First-principles data

DFT (r2SCAN) run on NbCa2Na3S6 (#12) finished: E(VB) − E(VB−1) = 0.01 eV
r²SCAN+rVV10 run on C11H4O3S2 (P21) finished: second-order elastic constant C44 = 11.5 GPa, second-order elastic constant C55 = 6.4 GPa, second-order elastic constant C66 = 7.6 GPa, second-order elastic constant C15 = -1.3 GPa, second-order elastic constant C25 = -2.5 GPa, second-order elastic constant C35 = -4.0 GPa
r²SCAN+rVV10 run on Ni(IO3)2·4H2O (#14) finished: energy above the ground-state hull = 0.0 meV atom⁻¹, energy of cohesion = 3.48 eV per atom, D_calc = 3.73 g/cm3, E_form (SOC) = -0.858 eV per atom; vs expt.: Ni(IO3)2(H2O)4 (phase not stated): formation enthalpy = -401.7 kcal/mol (298 K)
DFT (r2SCAN) run on LaPd2GeSi (I4mm) finished: theoretical Eg = 0.00 eV
hybrid DFT (HSE06) run on C11H11NO4 (#2) finished: theoretical direct gap Eg^dir = 3.01 eV, theoretical electronic band gap Eg with SOC included = 2.99 eV
r²SCAN+rVV10 run on Au6Rb4Se3S2 (#157) finished: minimum Au–S interatomic distance = 2.32 Å, minimum Au–Se interatomic distance = 2.43 Å, minimum Rb–S interatomic distance = 3.33 Å, minimum Rb–Se interatomic distance = 3.47 Å
DFT (r2SCAN) run on Ba2PdIrO6 (C2/m) finished: theoretical direct gap Eg^dir = 0.39 eV
DFT (r2SCAN) run on Au2PdSr2Ba2 (#12) finished: formation energy from the elements = -0.61 eV per atom
DFT (r2SCAN) run on ReEu6O12 (#148) finished: per-atom electron population of the occupied O(2p) states = 4.8, occupied O 2p band center relative to the Fermi level = -3.47 eV
DFT (r2SCAN) run on Ti3Sc (#59) finished: small-sphere absorption in water over the 400–700 nm range = 13 μm²/μm³, small-sphere absorption in water over the 700–1350 nm range = 4.1 μm²/μm³
DFT (r2SCAN) run on VNbMnSe4 (#8) finished: magnetic moment = 0.00 μ_B/atom
DFT (r2SCAN) run on Mo8W3Nb (#65) finished: hyperbolic bandwidth = 0.00 eV, avg. Im ε_inter for λ from 800 to 2500 nm = 24